Computed values

the gas-phase reaction Al(EtCp)Cl2 → AlCl2 + EtCp was studied in r²SCAN+rVV10//PBE0-D3(BJ) (remark: not checked against measurements), where its reaction enthalpy at 298 K equals 317.5 kJ/mol.

Within r²SCAN molecular dynamics, the recoil ejection of O from the surface of bare wurtzite ZnO(10-10) (individual trajectory of oxygen recoiling perpendicularly outward from the very top of the slab, initial kinetic energy 7.07 eV, 3 O–Zn bonds to the surface, 0 K, 1.34 nm² cell) is found to have a kinetic energy of the O along the normal (at 5.95 fs) of 6.17 eV, a kinetic energy of the O along the normal (at 12.71 fs) of 4.03 eV, a kinetic energy of the O along the normal (at 19.88 fs) of 2.27 eV, a kinetic energy of the O along the normal (at 30.82 fs) of 1.47 eV, a kinetic energy of the O along the normal (at 43.82 fs) of 0.93 eV and a kinetic energy of the O along the normal (at 61.75 fs) of 0.56 eV.